{"compound": "Li2DyTmSe4", "space_group": "P2/m, no. 10", "method": "r2SCAN shifted to the HSE06 gap", "refractive index extrapolated to infinite wavelength": 2.47, "high-frequency dielectric constant": 6.09, "real refractive index (589 nm)": 2.64, "Δn(λ → ∞)": 0.110, "Δn(589 nm)": 0.152, "E_onset (direct absorption, α = 1/μm) [eV]": 3.55}
{"compound": "MnCr3P6Te2O24", "space_group": "P1, no. 1", "method": "r2SCAN+U shifted to the HSE06 gap", "refractive index extrapolated to infinite wavelength": 1.94, "high-frequency dielectric constant": 3.75, "real refractive index (589 nm)": 2.02, "Δn(λ → ∞)": 0.145, "Δn(589 nm)": 0.277, "E_onset (direct absorption, α = 1/μm) [eV]": 1.70}
{"compound": "ZnBeSe2", "space_group": "Cm, no. 8", "method": "r2SCAN shifted to the HSE06 gap", "refractive index extrapolated to infinite wavelength": 2.41, "high-frequency dielectric constant": 5.81, "real refractive index (589 nm)": 2.52, "Δn(λ → ∞)": 0.028, "Δn(589 nm)": 0.031, "Abbe's number": 18}
{"compound": "La5As4N", "space_group": "I4, no. 79", "method": "r2SCAN+rVV10 shifted to the HSE06 gap", "refractive index extrapolated to infinite wavelength": 3.80, "high-frequency dielectric constant": 14.4, "real refractive index (589 nm)": 3.16, "Δn(λ → ∞)": 0.311, "Δn(589 nm)": 0.279, "E_onset (direct absorption, α = 1/μm) [eV]": 0.56}
{"compound": "LiTi2N3", "space_group": "Immm, no. 71", "method": "r2SCAN shifted to the HSE06 gap", "refractive index extrapolated to infinite wavelength": 3.38, "high-frequency dielectric constant": 11.4, "real refractive index (589 nm)": 4.25, "Δn(λ → ∞)": 0.323, "Δn(589 nm)": 0.704, "E_onset (direct absorption, α = 1/μm) [eV]": 1.85}
{"compound": "C15H18O5", "space_group": "P2_1, no. 4", "method": "r2SCAN+rVV10 shifted to the HSE06 gap", "refractive index extrapolated to infinite wavelength": 1.75, "high-frequency dielectric constant": 3.08, "real refractive index (589 nm)": 1.82, "Δn(λ → ∞)": 0.437, "Δn(589 nm)": 0.552, "Abbe's number": 13}
{"compound": "Zn3Ni4Sb2O12", "space_group": "C2/c", "method": "r2SCAN+U shifted to the HSE06 gap", "refractive index extrapolated to infinite wavelength": 1.98, "high-frequency dielectric constant": 3.91, "real refractive index (589 nm)": 2.03, "Δn(λ → ∞)": 0.038, "Δn(589 nm)": 0.042, "E_onset (direct absorption, α = 1/μm) [eV]": 3.30}
{"compound": "RbAg2TiF8", "space_group": "P-1, no. 2", "method": "r2SCAN shifted to the HSE06 gap", "refractive index extrapolated to infinite wavelength": 1.97, "high-frequency dielectric constant": 3.86, "real refractive index (589 nm)": 1.54, "Δn(λ → ∞)": 0.903, "Δn(589 nm)": 0.606, "E_onset (direct absorption, α = 1/μm) [eV]": 1.15}
{"compound": "MgCd2WO6", "space_group": "P21/c", "method": "r2SCAN shifted to the HSE06 gap", "refractive index extrapolated to infinite wavelength": 2.21, "high-frequency dielectric constant": 4.87, "real refractive index (589 nm)": 2.29, "Δn(λ → ∞)": 0.042, "Δn(589 nm)": 0.048, "Abbe's number": 20}
{"compound": "Hf2ON2", "space_group": "P1", "method": "r2SCAN shifted to the HSE06 gap", "refractive index extrapolated to infinite wavelength": 2.47, "high-frequency dielectric constant": 6.11, "real refractive index (589 nm)": 2.57, "Δn(λ → ∞)": 0.020, "Δn(589 nm)": 0.025, "Abbe's number": 21}
{"compound": "Ca2Ga2Sn2O9", "space_group": "Pbcn", "method": "r2SCAN shifted to the HSE06 gap", "refractive index extrapolated to infinite wavelength": 1.84, "high-frequency dielectric constant": 3.39, "real refractive index (589 nm)": 1.87, "Δn(λ → ∞)": 0.021, "Δn(589 nm)": 0.021, "Abbe's number": 39}
{"compound": "KTl2TiBr6", "space_group": "P-1, no. 2", "method": "r2SCAN+U+rVV10 shifted to the HSE06 gap", "refractive index extrapolated to infinite wavelength": 1.97, "high-frequency dielectric constant": 3.88, "real refractive index (589 nm)": 2.05, "Δn(λ → ∞)": 0.026, "Δn(589 nm)": 0.034, "E_onset (direct absorption, α = 1/μm) [eV]": 3.51}